Calculated properties

compound & symmetry & case & functional & remark & result \\
\hline
amorphous phase of In-Ga-Zn-O with 2:1:3 cation stoichiometry & - & Zn atom (neighbours O at 1.95 and 2.05 Å; nearest metal Zn at 2.89 Å; 1.87 Å from the defect) with the most spin in its sphere at an O vacancy holding one H (charge 0; as H on metal; the missing O was bonded to 1 In and 2 Zn; nearest metals Zn at 1.9 Å, In at 2.2 Å, Zn at 2.2 Å, In at 2.8 Å and Zn at 3.1 Å) & HSE06 on r2SCAN geometries & not checked against measurements; a learned potential made the glass; it may ionize in a larger cell; the isotropic part lacks core polarization; this form is never the stable one in HSE06 & isotropic ⁶⁷Zn hyperfine coupling constant 787 MHz; smallest-magnitude ⁶⁷Zn A-tensor principal component 777 MHz; ⁶⁷Zn hyperfine principal value (intermediate in magnitude) 778 MHz; largest-magnitude principal value of the ⁶⁷Zn hyperfine tensor 805 MHz \\
CH3 adsorbed on the Si-terminated (111) face of C54-type TiSi2 after preadsorption of 17.6 Ti atoms per nm² & - & supercell area of 1.36 nm² & r2SCAN+rVV10//rev-vdW-DF2 & the same calculation in rev-vdW-DF2 missed its lab check on clean surfaces; the program warned about an electronic state & binding energy to the surface (negative if bound) -2.69 eV; adsorption energy relative to that on the clean surface (positive = destabilized) -0.61 eV \\
Aurivillius-phase SrBi2Ta2O9 & Cmc21 & W on Sr's site & r2SCAN with HSE06 band edges & a further charge may be stable & highest thermodynamically stable charge state 4 e; lowest value of q among the stable charge states 0.00 e \\
an extra Hf atom in amorphous Ru70Ta30 & - & relaxed from the largest voids, mean over sites & RPBE on r2SCAN geometries & the same calculation in r2SCAN missed its lab check; a learned potential made the glass; single hops understate the barrier to diffusion & lowest barrier for a single hop 2.01 eV \\
a-InGaZnO4 (low density, 5.24 g/cc) & - & O atom (bonded to 4 In; 2.84 Å from the defect) at an O vacancy with one H 2.5 Å away (charge -1; as H on metal; the missing O was bonded to 1 In and 2 Zn; the metals nearest to the vacant site are Zn at 1.2 Å, In at 1.9 Å, Zn at 2.8 Å, Ga at 3.1 Å and Ga at 3.4 Å) & LAK on r2SCAN geometries & such values missed their lab check; a learned potential made the glass; metals trap two of the electrons, and in HSE06 such forms are almost never as stable as charge +1 & C_Q(¹⁷O) 2.22 MHz \\
a-InZnO (In:Zn = 1:2) & - & Zn atom (bonded to 4 O; 2.83 Å from the defect) at an O vacancy (charge 0; the missing O was bonded to 1 In and 3 Zn; nearest metals Zn at 1.6 Å, In at 1.6 Å, Zn at 2.2 Å, Zn at 2.8 Å and In at 3.3 Å) & DFT (r2SCAN) & not checked against measurements; a learned potential made the glass; it may ionize in a larger cell; with the core hole its sign may differ & initial-state contribution to the Zn 1s binding energy shift from the average over Zn atoms in the defect-free film 0.05 eV; initial-state zinc 1s core-electron binding energy minus that of the same atom without the defect 0.03 eV \\
the transition state of the gas-phase protolysis SiF3OH + H2O → SiF2(OH)2 + HF & - & singlet path & ωB97X-D3(BJ) & - & bond-breaking Si···F distance 1.96 Å; Mayer bond order of the breaking Si–F bond 0.56; bond-breaking H···O distance 1.14 Å; Mayer bond order of the breaking H–O bond 0.56; length of the forming Si–O bond 1.77 Å; Si–O Mayer bond order (forming bond) 0.85 \\
aqueous [Fe(C4H5O6)(H2O)4]⁺ & - & octahedral, quintet, ligand bound by 1 alcohol OH and 1 carboxyl O, protonated at alcohol O, carboxyl O and coordinated alcohol O; ligand, in any protonation state: L-tartrate & ωB97M-V/SMD//B3LYP-D4 with no outer waters & - & q_IAO(Fe) 1.43 e; ligand IAO charge, L-tartrate -0.72 e; mean IAO partial charge on the H₂O ligands 0.07 e; charge of the most positive hydrogen atom in the intrinsic atomic orbital basis 0.436 e; atomic spin population of iron 3.79 \\
HZO & Pc, #7 & W incorporated on the Hf sublattice, polar orthorhombic phase, Hf and Zr in alternate (001) planes, charge -1, spin 3/2, about C1 symmetry, nucleus: W with 6 O at 2.06 to 2.21 Å, part of the defect and with the most spin & r2SCAN on HSE06 geometries & transition-metal guests' couplings missed their lab check; the orbital term is left out, and may be large; the isotropic part lacks core polarization; in a test radical the isotropic part was over 25% off the all-electron value & axial hyperfine parameter b for ¹⁸³W (with A∥ = a + 2b) -2.13 MHz \\
O_i point defect near the interface of a-HfO2 on a-InGaZnO4 & - & 0.8 Å into the amorphous HfO2 layer from interface #2, charge-0 geometry bonded to 1 Hf + 1 In + 1 O, charge--2 geometry bonded to 3 Hf + 1 In & hybrid DFT (HSE06) & one site in one model; not converged with the cell's size; this method missed its lab check & disproportionation energy U_eff for 2 D^q → D^(q+1) + D^(q−1), q = -1 -0.41 eV \\
amorphous Si3N4 with 4.3 NH2 and 4.3 NH per nm² & - & band of the rock of CH3 bonded to N (the 2nd highest in wavenumber of 4 such; one mode per cell) at the reacting site after the step N-H* + Hf(NMe2)4 → N-Hf(NMe2)3* + HNMe2, 1.2 nm² cell & DFT (PBEsol) & not checked against measurements; one small patch, and a learned potential made the glass; the product may have lower forms & IIR per cell (E ⊥ surface) 1.8 km/mol \\
amorphous phase of In-Ga-Zn-O with 3:1:2 cation stoichiometry & - & In atom (bonded to 6 O; 3.47 Å from the defect) at an O vacancy holding two H (charge +2; as one H on metal and a hydroxyl; the missing O was bonded to 4 In; nearest metals In at 2.1 Å, In at 2.3 Å, In at 2.3 Å, In at 2.6 Å and Ga at 3.5 Å) & LAK on r2SCAN geometries & such values missed their lab check, which had only other elements; a learned potential made the glass & ¹¹⁵In nuclear quadrupole coupling constant (C_Q) -368 MHz \\
reaction MoCp2Cl2* → Mo(cyclo[CCHCHCHCH])CpCl2* + H* on Mo(110) precovered with 1.7 (Cp) per nm² & - & supercell area of 1.75 nm² & rev-vdW-DF2 & this method missed its lab check on clean surfaces' barriers; the barrier may be too low, as DFT didn't follow the whole path & change in apparent activation energy relative to the clean surface, both measured from the gas phase 0.16 eV \\
clean GaAs(111)B-2×2 & - & reaction H2O(g) → OH* + H* (dissociative adsorption) at two atoms of one trimer (bare As and bare As), 1.66 nm² cell & RPBE//r2SCAN+rVV10 & not checked against measurements; other bonds change too & E(product) − E(separated reactants) 1.98 eV \\
a-InGaO (In:Ga = 1:5) & - & In atom (bonded to 6 O; to 5 O without the defect; 3.61 Å from the defect) at an O vacancy holding one H (charge -1; as H on metal; the missing O was bonded to 3 Ga; nearest metals Ga at 1.6 Å, Ga at 1.8 Å, Ga at 2.5 Å, Ga at 3.4 Å and Ga at 3.6 Å) & HSE06 on r2SCAN geometries & such values missed their lab check, which had only other elements; a learned potential made the glass; metals trap two of the electrons, and in HSE06 such forms are almost never as stable as charge +1 & ¹¹⁵In nuclear quadrupole coupling constant (C_Q) 201 MHz \\
cubic silicon carbide & F-43m, #216 & uniaxial deformation normal to the (100) planes, Poisson effect suppressed & DFT (r2SCAN) & - & strain energy at 1.2% tensile strain 1.9 meV/atom; strain energy at 3% tensile strain 11.8 meV/atom; strain energy at 6% tensile strain 46.7 meV/atom; strain energy at 9% tensile strain 103.6 meV/atom; strain energy at 12% tensile strain 181.4 meV/atom; strain energy at 15% tensile strain 278.6 meV/atom \\
gas-phase ion-pair formation e⁻ + NbHEt4 → NbEt4⁺ (rearranged) + H⁻ + e⁻ & - & - & ωB97M-V//ωB97X-D3(BJ) & not checked against measurements & 0 K thermochemical threshold energy 7.32 eV \\
a-SiO2 (normal density, bond-switching model) & - & reaction Si-O + HCl → Si-Cl + H-O of one molecule with one Si-O bond, for one representative 1.62 Å Si–O bond, attacked Si coordinated by 4 O, leaving O by 2 Si, Si–O–Si angle 156° & PBE0-D3(BJ) on r2SCAN+rVV10 geometries & the glass is a bond-switching model; the attacked bond doesn't fully break & calculated supercell bandgap at the Γ point in the transition state 6.55 eV; calculated band gap Eg of the simulation cell (Γ point, product) 6.72 eV \\
alpha-gallium nitride & - & complex formed by As incorporated on the N sublattice and B incorporated on the Ga sublattice, charge +1, spin 1/2, about Cs symmetry, nucleus: As with 1 B at 2.22 Å and 3 Ga at 2.30 to 2.31 Å, part of the defect and with the most spin & hybrid DFT (HSE06) & the isotropic part lacks core polarization; in a test radical the isotropic part was over 25% off the all-electron value & Fermi contact hyperfine constant of ⁷⁵As 124 MHz; ⁷⁵As anisotropic hyperfine constant b (A∥ = a + 2b) 167 MHz \\
amorphous Ga-Zn oxide (Ga:Zn = 1:5) & - & Zn atom (bonded to 3 O; 2.90 Å from the defect) at interstitial H (charge -1; as a hydroxyl; nearest metals Zn at 2.4 Å, Zn at 2.5 Å, Zn at 2.5 Å, Zn at 2.6 Å and Ga at 2.8 Å) & HSE06 on r2SCAN geometries & such values missed their lab check; a learned potential made the glass; metals trap two of the electrons, and in HSE06 such forms are almost never as stable as charge +1; includes a lasting rearrangement of the glass & ⁶⁷Zn quadrupole coupling constant (C_Q) 54.3 MHz \\
adsorbate-free Co(0001) & - & Cl atom (bonded to 3 Co of the surface; one of 4 alike) of reacted SnCl4 (split into Sn (on Co) and 4 × Cl (on Co)), adsorption density 1.19 nm⁻² & PBEsol ΔSCF on r2SCAN+rVV10 geometries & not checked against measurements; other products may be lower & ΔBE(Cl 2p3/2) vs. Cl bonded to Sn in SnCl4(g) (adsorbate-free surface work function Φ added) -2.46 eV \\
tetragonal lead titanate & - & Br incorporated on the O sublattice, Wyckoff position 1b, coordinated by 1 Ti at an average distance of 1.76 Å, chemical potentials referenced to the elemental phases (Δμi = 0) & r2SCAN with HSE06 band edges & not checked against measurements & defect formation energy with EF halfway between the VBM and CBM 3.13 eV; thermodynamically stable charge state at EF = E_VBM + Eg/2 1 e \\
monoclinic zirconia & P21/c, #14 & complex formed by Si incorporated on the Zr sublattice and an O self-interstitial, charge -1, spin 1/2, about C1 symmetry, nucleus: O with 1 Si at 1.63 Å and 1 Zr at 2.26 Å, part of the defect and with the most spin & r2SCAN on HSE06 geometries & this charge is never the stable one & ¹⁷O nuclear quadrupole coupling e²Qq/h -6.15 MHz; ∫(ρ↑ − ρ↓) dV over the atom's Voronoi cell 0.459 electrons \\
cyclo[CH(CH3)CH2CH2CH2CH2]* → cyclo[C(CH3)CH2CH2CH2CH2]* + H* on Rh(100) & - & - & r2SCAN+rVV10//rev-vdW-DF2 & not checked against measurements & ΔE_rxn (species adsorbed separately) -0.20 eV \\
hexagonal wurtzite CdSe (P6₃mc) containing 2.4×10²⁰ Br per cm³ on Se sites, 1.39% of them & - & periodic doping, neutral charge state, lattice vectors held at pristine r2SCAN+rVV10 values, SOC off & LAK on r2SCAN geometries & not checked against measurements & change in energy with doping of the lowest level arising from valence band edge splitting -0.250 eV; VBM spectral weight (lowest split component) 7 %; ΔE on doping of the 2nd-lowest split VBM level -0.004 eV; spectral weight in the next-to-lowest level arising from valence band edge splitting 91 % \\
an extra Rb atom in porous organosilicate glass (SiCOH) with two methyl groups to three Si & - & charge +1, mean over cells & r2SCAN+rVV10 on r2SCAN geometries & not checked against measurements; the glass is a bond-switching model & barrier to diffuse 10 Å from its lowest-energy site 0.63 eV \\
MoO2Br adsorbed on Mo/Si-terminated tetragonal MoSi2(110) & - & - & RPBE//rev-vdW-DF2 & the same calculation in rev-vdW-DF2 missed its lab check & binding energy to the surface (negative if bound) -3.11 eV; formation energy relative to Mo(s), HBr(g), H2O(g) and H2(g) -1.88 eV \\
the reaction CH3CHCHC* → CH3CCHC* + H* on Al/Ru-terminated RuAl(110) & - & - & r2SCAN+rVV10//rev-vdW-DF2 & not checked against measurements; the slab's lower magnetic state isn't used & ΔE_rxn (species adsorbed separately) -0.11 eV \\
PtSSe over ZrS2 (Se, Pt and S planes from the bottom up) under AbC AcB-to-AbC BaC sliding & - & stacking written from the bottom layer up, anion sites capitalized, lattice mismatch fully accommodated by strain & r2SCAN+rVV10 & not checked against measurements & Eb (AbC AcB stacking) 18.08 meV/Å²; energy barrier for layer sliding, leaving AbC AcB stacking 23.24 meV per unit cell; sliding barrier normalized by interface area, out of AbC AcB stacking 2.026 meV/Å²; energy barrier for layer sliding, leaving AbC BaC stacking 5.91 meV per unit cell; peak shear stress τ_max, sliding from the AbC AcB stacking 403 MPa \\
β-Ga2O3 & C2/m & Pd on Ga's site, charge -1, spin 1, on the Ga site with 6 O at a mean 2.00 Å, about Cs symmetry, nucleus: O with 2 Ga at 1.79 Å and 1 Pd at 2.12 Å, 2.12 Å from the atom with the most spin & r2SCAN on HSE06 geometries & - & ¹⁷O nuclear quadrupole coupling e²Qq/h 6.56 MHz; ∫(ρ↑ − ρ↓) dV over the atom's Voronoi cell 0.075 electrons \\
dissociation of adsorbed SiHCl3 into adsorbed SiCl3 and H on the C-covered, Si-terminated Mo3Si(110) surface (8.9 C nm⁻²) & - & supercell area of 1.35 nm² & RPBE//rev-vdW-DF2 & the surface itself rearranges; may include a further rebuilding of the surface; the reactant is unbound in this method, so this means little & forward barrier Ea,fwd, referenced to the adsorbed reactant 0.67 eV \\
sinoite (disilicon dinitride oxide) & - & Bi incorporated on the Si sublattice, charge 0, spin 1/2, about C1 symmetry, nucleus: Si with 1 O at 1.63 Å and 3 N at 1.68 to 1.72 Å, 4.67 Å from the atom with the most spin & hybrid DFT (HSE06) & - & ∫(ρ↑ − ρ↓) dV over the atom's Voronoi cell 0.003 electrons; s-orbital spin population in the atom's PAW sphere -0.001 electrons; PAW-sphere p spin population of the atom -0.001 electrons; d contribution to the site's PAW-sphere spin magnetisation 0.003 electrons \\